Simulation summary

r²SCAN run on Y4IrAl12 in Im-3m finished: lightness in the CIE L*a*b* color space = 80, a* = 0.00, b* value = -2, CIE 1976 a,b chroma = 2
HSE06 run on BaSb2F8 in C2/m finished: calculated band gap = 5.72 eV
r²SCAN run on RuCeGeSi in P2_1/m finished: E_f = -0.88 eV/atom
r²SCAN run on HfNb2Cr8Al in R3m finished: number of 3p electrons per aluminum atom in filled states = 2.3, normalized first moment of the occupied Al 3p projected density of states about E_F = -3.07 eV
r²SCAN run on RuNaP2O7 in C2 finished: shortest P–O bond length = 1.51 Å, shortest Ru–O bond length = 2.03 Å, shortest Na–O bond length = 2.21 Å
r²SCAN+rVV10 run on C5H8N2S in Cmcm finished: m*_DOS (electrons) = 1.6 mₑ, effective density of states at the conduction band edge at 300 K = 4.9e+19 cm⁻³, energy distance from the lowest conduction band to the next = 0.64 eV, m_h = 2.0 mₑ, hole density-of-states effective mass = 2.2 mₑ, valence-band effective DOS at 300 K = 7.9e+19 cm⁻³
r²SCAN run on Y4Ru3Rh in P4/mmm finished: ρλ product along the least favorable axis = 9.78 ×10⁻¹⁶ Ω m²
r²SCAN run on InPbNaF6 in P4_2nm finished: E_f = -2.76 eV/atom